At the PBEsol on HSE06 geometries level, a substitutional technetium impurity at the indium site (TcIn) in bixbyite indium sesquioxide (#206) (charge +3, spin 1/2, on the In site with 6 O at a mean 2.19 Å, about C2 symmetry, nucleus: O with 1 Tc at 1.78 Å and 1 In at 2.40 Å, 1.78 Å from the atom with the most spin, mean of 2 alike) shows a ¹⁷O hyperfine coupling (Axx + Ayy + Azz)/3 of 0.14 MHz, a ¹⁷O anisotropic hfi parameter (A∥ − a)/2 of -4.19 MHz and a spin-up minus spin-down electron count in the atom's Voronoi cell of 0.006 electrons.
According to RPBE, Cl at a vacancy of Al near Al on Zr's site in ZrAl (#63) (remark: not checked against measurements; may depend on the cell's size) has a formation energy relative to that of off-center Cl on Zr's site of -0.73 eV.
At the r2SCAN meta-GGA level, an O atom (bonded to 1 In and 3 Zn; 3.71 Å from the defect) at an O vacancy with one H 2.1 Å away (charge -1; as H on metal; the missing O was bonded to 2 In and 2 Zn; the metals nearest to the vacant site are Zn at 1.7 Å, In at 2.0 Å, Zn at 2.3 Å, In at 2.6 Å and Zn at 2.6 Å) in non-crystalline In-Zn oxide of metal composition In:Zn = 1:3 (remark: not checked against measurements; a learned potential made the glass; it may ionize in a larger cell; metals trap two of the electrons, and in HSE06 such forms are almost never as stable as charge +1; without the cell's charged background, about 0.2 eV higher per unit of positive charge; with the core hole its sign may differ) shows an O 1s binding energy shift in the initial-state approximation, relative to the O mean in the pristine film of 0.27 eV and an O 1s BE shift (initial state only, same atom, defective minus pristine) of -0.03 eV.
At the optB88-vdW//rev-vdW-DF2 level, Ir(CH3NC(CH3)NCH2)(CO)2 adsorbed on Ir(111) precovered with 23.6 B per nm² (1.61 nm² surface supercell) (remark: the same calculation in rev-vdW-DF2 missed its lab check on clean surfaces; the surface itself rearranges; the search may have missed a lower arrangement of the layer) shows a formation energy relative to Ir(s), CH4(g), NH3(g), H2O(g) and H2(g) of 3.99 eV and a coverage-induced change in adsorption energy from the clean surface (positive if weaker) of -1.65 eV.
According to LAK on r2SCAN geometries, an O atom (bonded to 2 In and 1 Zn at 2.01 to 2.10 Å) in amorphous In-Ga-Zn oxide (In:Ga:Zn = 2:1:2) (defect-free, quenched sample 6) (remark: such values missed their lab check; a learned potential made the glass; the sign means little, as η is near 1) has a ¹⁷O C_Q of -4.08 MHz.
According to r2SCAN meta-GGA, GeTe (R3m) (polar rhombohedral structure, in uniaxial strain normal to (0001), lateral lattice held) has a σ_true (tension, ε = 15%) of 1.70 GPa, a σ_true (tension, ε = 18%) of 1.71 GPa, a σ_true (tension, ε = 21%) of 1.69 GPa and a σ_true (tension, ε = 24%) of 1.63 GPa.
At the r2SCAN meta-GGA level, a substitutional iron impurity at the zirconium site (FeZr) in ordered Hf0.5Zr0.5O2 (#2) (atomically ordered alloy) (remark: this charge state isn't settled) shows a Fe local moment for q = +1 (PAW sphere) of 2.65 μ_B, a Fe local moment for q = 0 (PAW sphere) of 3.44 μ_B, a Fe local moment for q = -1 (PAW sphere) of 4.11 μ_B and a Fe local moment for q = -2 (PAW sphere) of 3.65 μ_B.
According to PBEsol ΔSCF on r2SCAN+rVV10 geometries, a surface W atom (bonded to 10 W, and to Si of the adsorbate; level with the adsorbate-free surface's top heavy atom) beside the adsorbed product of the step SiCl4 → SiCl3* + Cl* on bare W(110) (coverage 0.88 per nm²) (remark: its lab check passed, but had no case like this; the product may have lower forms) has a BE(W 4f7/2) relative to the Fermi edge with single-line experimental calibration of 30.91 eV and a tungsten 4f7/2 core-electron binding energy shift (ΔCEBE) from the same level in the substrate of -0.48 eV.
According to HSE06 + transition-state theory with r2SCAN prefactors, amorphous indium aluminum zinc oxide (In:Al:Zn = 3:1:2 in atomic ratio) with interstitial hydrogen (structure 4, 154 atoms per cell) (remark: a learned potential made the glass; the activation energy is too high, to judge by measurements on In-Ga-Zn oxides) has a lg(D / cm² s⁻¹) at 100 °C for q = +1 of -20.7, a lg(D / cm² s⁻¹) at 200 °C for q = +1 of -16.7, a lg(D / cm² s⁻¹) at 300 °C for q = +1 of -14.1 and a lg(D / cm² s⁻¹) at 400 °C for q = +1 of -12.3.
According to PBEsol on HSE06 geometries, a substitutional hafnium impurity at the aluminum site complexed with a substitutional sulfur impurity at the nitrogen site (HfAl–SN) in wurtzite aluminium nitride (charge 0, spin 1, about C3v symmetry, nucleus: Al with 4 N at 1.86 to 1.96 Å, 2.78 Å from the atom with the most spin, mean of 3 alike) (remark: the isotropic part lacks core polarization) has an a_iso(²⁷Al) of 8.14 MHz and a ²⁷Al anisotropic hyperfine constant b (A∥ = a + 2b) of 0.49 MHz.
At the harmonic transition-state theory on optB88-vdW//rev-vdW-DF2 level, the reaction Ru(cymene)(chd)* → Ru(chd)* + cymene* on Ru(0001) precovered with 5.0 O per nm² (1.59 nm² cell, chd: 1,3-cyclohexadiene, cymene: p-cymene) (remark: the same calculation in rev-vdW-DF2 missed its lab check on clean surfaces' barriers; any barrier to entering the layer is left out; DFT didn't follow the whole path; may be too fast, as any rise to the separated fragments isn't counted) shows a log₁₀ of the reaction probability per gas-surface collision at 300 °C, without blocking by the layer of -1.8.
According to G0W0@ωB97X-D3(BJ)//ωB97X-D3(BJ), gaseous AsCl2(NHMe) (name: dichloro(methylamino)arsine) (remark: not checked against measurements) has a binding energy of occupied level 13 counted down from the HOMO, degenerate levels counted once of 22.6 eV, a binding energy of occupied level 14 counted down from the HOMO, degenerate levels counted once of 24.7 eV, a binding energy of occupied level 15 counted down from the HOMO, degenerate levels counted once of 25.7 eV and a binding energy of occupied level 16 counted down from the HOMO, degenerate levels counted once of 28.3 eV.